Calculated properties

PdCu2 in C2/m, +1.2% uniaxial strain along [100] by r²SCAN -> min. optical phonon freq. at Γ (imag. as negative) 106.0 1/cm
InGa3AlAs5 in R3m by r²SCAN -> min. optical phonon freq. at Γ (imag. as negative) 39.56 1/cm
Mg2Cd3SeTe4 in R3m, +0.8% biaxial strain in the (10-10) plane by r²SCAN -> min. optical phonon freq. at Γ (imag. as negative) 22.43 1/cm
Pt2Pd2Zn in Immm by PET-OMat-S (machine-learned potential) -> min. optical phonon freq. at Γ (imag. as negative) 56.03 1/cm
Sb2Ge2O7 in C2/m, at 12 GPa by r²SCAN -> min. optical phonon freq. at Γ (imag. as negative) -99.80 1/cm, orientationally averaged electronic relative permittivity εr,∞ 5.058, directionally averaged long-wavelength refractive index 2.249
VSiGe in P3212 by PET-OMat-S (machine-learned potential) -> min. optical phonon freq. at Γ (imag. as negative) 135.2 1/cm
VAg3 in Pm-3m by GGA-PBEsol -> min. optical phonon freq. at Γ (imag. as negative) 114.7 1/cm
Sn5S2Te3 in Cm, +2% biaxial strain in the (001) plane, other dimensions held by SevenNet-0 (machine-learned potential) (remark: doubtful: it relaxed to a cell whose proportions differ from the given one's by over 8%) -> min. optical phonon freq. at Γ (imag. as negative) 22.94 1/cm
Be2Cd3STe4 in Imm2, at 6 GPa by r²SCAN -> min. optical phonon freq. at Γ (imag. as negative) 16.38 1/cm, orientationally averaged electronic relative permittivity εr,∞ 7.333, directionally averaged long-wavelength refractive index 2.708
NaAg2InCl6 in R3, -4.5% biaxial strain in the (0001) plane by r2SCAN+D3(BJ) -> min. optical phonon freq. at Γ (imag. as negative) 44.16 1/cm, orientationally averaged electronic relative permittivity εr,∞ 3.477, directionally averaged long-wavelength refractive index 1.865
Zr2AlN3 in Immm by MACE-MPA-0 (machine-learned potential) -> min. optical phonon freq. at Γ (imag. as negative) 44.39 1/cm
W3MoS3Se5 in P3m1, at 4.5 GPa by r2SCAN+D3(BJ) -> min. optical phonon freq. at Γ (imag. as negative) 24.38 1/cm
Pb2Mg2SeSTe2 in Pm by PET-MAD-S 1.6 (machine-learned potential) -> min. optical phonon freq. at Γ (imag. as negative) 37.72 1/cm
CaCdF4 in I41/amd by SevenNet-0 (machine-learned potential) -> min. optical phonon freq. at Γ (imag. as negative) -35.68 1/cm
Ba2Zn2SiPb in P-6m2, +0.75% shear strain between [1-100] and [11-20] by PET-OMat-S (machine-learned potential) -> min. optical phonon freq. at Γ (imag. as negative) 15.79 1/cm
Ca2BeN2 in I4/mmm by GGA-PBEsol -> min. optical phonon freq. at Γ (imag. as negative) 168.7 1/cm, directionally averaged lattice thermal conductivity κL at 300 K 14.51 W/m·K, phonon thermal conductivity κph in the plane normal to c at 300 K 15.67 W/m·K, κL along the c axis at 300 K 12.19 W/m·K, Tr(κL)/3 at 300 K with zero isotopic mass variance 15.03 W/m·K
NiAs-type AlAs, +1.2% biaxial strain in the (0001) plane by LDA -> min. optical phonon freq. at Γ (imag. as negative) 162.2 1/cm
NiAs-type MgTe in P63/mmc, +1% biaxial strain in the (0001) plane by r2SCAN+D3(BJ)-ATM -> min. optical phonon freq. at Γ (imag. as negative) 94.47 1/cm, orientationally averaged electronic relative permittivity εr,∞ 7.602, directionally averaged long-wavelength refractive index 2.757, refractive index difference ne − no 0.002
Zr2PtSi2 in Immm by GGA-PBEsol -> min. optical phonon freq. at Γ (imag. as negative) 117.1 1/cm, electron-phonon coupling constant λ 0.332, electron mean free path at 300 K 6.402 nm
Nb5Ag in Cmmm, on the lattice of Nb5Cu by GGA-PBEsol -> min. optical phonon freq. at Γ (imag. as negative) 109.4 1/cm
Zr2N2Se in P63/mmc, at 12 GPa by HSE -> min. optical phonon freq. at Γ (imag. as negative) 87.05 1/cm
AgZn2GaSe4 in I-42m, -2.4% uniaxial strain along [110] by Hartree-Fock -> min. optical phonon freq. at Γ (imag. as negative) 56.44 1/cm
LiBaBi in P-6m2 by rev-vdW-DF2 -> min. optical phonon freq. at Γ (imag. as negative) 65.20 1/cm
CdHg3SeTe3 in Amm2 by r²SCAN -> min. optical phonon freq. at Γ (imag. as negative) 14.53 1/cm